DFT results

When a Sb atom occupying a Zn lattice site (next to 4 Te) in Zn5SSe2Te2 in I-4m2, no. 119 (1 out of 15) is calculated with PET-OMat-S (machine-learned potential), the energy of substitution is 2.49 eV.
When an Au atom occupying a Pt lattice site (site 1 of 4) in Pt9Zn2Sn in P4/mmm, no. 123 (1 out of 18) is calculated with r2SCAN, the energy of substitution is 0.54 eV.
We ran MACE-MPA-0 (machine-learned potential) on a Mn atom occupying an Ir lattice site in L12 TiIr3 (1 out of 24) and found that its energy of substitution is 0.69 eV.
When a Zr atom occupying a Zn lattice site in ilmenite zinc tin trioxide (1 out of 8) is calculated with PBEsol, the energy of substitution is -3.55 eV.
We ran r2SCAN on a S atom occupying a Se lattice site (site 4 of 4) in Cd3Zn5Se4Te4 in R3m, no. 160 (1 out of 12) and found that its energy of substitution is -0.12 eV.
We ran PET-OMat-S (machine-learned potential) on a Cu atom occupying a Ni lattice site (6-fold site) in Ni2AgAl3 in P3m1, no. 156 (1 out of 8) and found that its energy of substitution is 0.56 eV.
We ran vdW-DF-cx on a H atom occupying an O lattice site (site 3 of 3) in C-type lutetium disilicate (1 out of 28) (remark: doubtful: it includes the strain energy of another functional's geometry) and found that its energy of substitution is 6.54 eV.
We ran LDA on Sn substituting for Ge (5-fold site) in URh2Ge2 in Cmme (1 in 12) (remark: not the ground state; doubtful: it includes the strain energy of another functional's geometry) and found that its energy of substitution is 0.92 eV.
When a Bi atom occupying a S lattice site (site 3 of 6) in Sb3AsS6 in P21/m, no. 11 (1 out of 24) is calculated with PET-OMAD-S+D3(BJ) (machine-learned potential), the energy of substitution is 1.46 eV.
We ran r2SCAN on a Te atom occupying a Sb lattice site in Sc2AsSb in P63/mmc, no. 194 (1 out of 8) and found that its energy of substitution is -0.95 eV.
When Pd substituting for Ag in chalcopyrite AgAlSe2 in I-42d (1 in 10) is calculated with AM05 (remark: doubtful: it includes the strain energy of another functional's geometry), the energy of substitution is 0.88 eV.
When a Ta atom occupying a W lattice site in W2ReO9 in Cmmm, no. 65 (1 out of 4) is calculated with PBEsol, the energy of substitution is -1.68 eV.
We ran r2SCAN on Zn substituting for In (next to 2 As and 2 Sb) in In3Al3As4Sb2 in P2 (1 in 6) and found that its energy of substitution is 0.61 eV.
We ran r2SCAN on a Mn atom occupying a Pb lattice site in pyrite-type plumbic oxide (1 out of 8) and found that its energy of substitution is -2.03 eV.
We ran LDA on a Sn atom occupying a Ga lattice site (9-fold site) in CaAg6Ga4 in P-6m2, no. 187 (1 out of 12) (remark: doubtful: it includes the strain energy of another functional's geometry) and found that its energy of substitution is 0.48 eV.
We ran PET-OMat-S (machine-learned potential) on a Rh atom occupying an In lattice site in D019 Ni3In (1 out of 6) and found that its energy of substitution is 0.55 eV.